Q: What does rev-vdW-DF2 give for CH3 adsorbed on the mixed aluminum/scandium-terminated (111) face of Al3Sc already covered with 8.6 chlorine atoms per square nanometer (simulation cell of 1.16 nm² in the surface plane)?
A: The d(C_ads–Al_surf), shortest is 2.09 angstrom, the d(C_ads–Sc_surf), shortest is 2.52 angstrom and the length of the longest C-H bond within the adsorbed species is 1.11 angstrom.

Q: What does rev-vdW-DF2 give for surface-bound CH3N(CH3)CHCH on aluminum-terminated NiAl(100)?
A: The d(C_ads–Al_surf), shortest is 2.01 angstrom, the d(N_ads–Al_surf), shortest is 2.06 angstrom, the intramolecular C–C bond length of the adsorbed species is 1.53 angstrom and the length of the longest C-N bond within the adsorbed species is 1.55 angstrom.

Q: What does rev-vdW-DF2 give for surface-bound CH2CHCHCH2 on aluminum-terminated Ni2Al3(10-11)?
A: The d(C_ads–Al_surf), shortest is 2.06 angstrom and the d_max(C-C) within the adsorbate is 1.47 angstrom.

Task: estimate the rev-vdW-DF2 result for CH2CHCH adsorbate on Al/Cu-terminated η2-CuAl(001) slab (axes b < c < a).
Answer: d(C_ads–Al_surf), shortest 2.02 angstrom, d(C–H) in the adsorbate 1.10 angstrom and d_max(C-C) within the adsorbate 1.44 angstrom